aluminum nitride, vacancy–silicon complex (V_Al–Si_Al), charge -1, spin 1/2, about C1 symmetry, nucleus: Al with 4 N at 1.87 to 1.90 Å, 1.87 Å from the atom with the most spin, the higher in isotropic coupling's size of 2 such by HSE06 => ²⁷Al CQ 4.07 MHz, quadrupole asymmetry parameter 0.73, local spin population from Voronoi analysis 0.000 electrons, atomic s spin population ρs (PAW sphere) -0.003 electrons, site-projected net spin of p character (PAW sphere) -0.005 electrons, integrated d spin density inside the atomic PAW sphere 0.004 electrons
alpha-Al2O3 (R-3c), interstitial Ru, charge -1, spin 1/2, about C1 symmetry, nucleus: Al with 6 O at 1.80 to 1.99 Å, 4.55 Å from the atom with the most spin by HSE06 (remark: this charge is never the stable one) => ²⁷Al CQ -4.97 MHz, quadrupole asymmetry parameter 0.49, local spin population from Voronoi analysis 0.007 electrons, atomic s spin population ρs (PAW sphere) 0.004 electrons, site-projected net spin of p character (PAW sphere) 0.003 electrons, integrated d spin density inside the atomic PAW sphere 0.001 electrons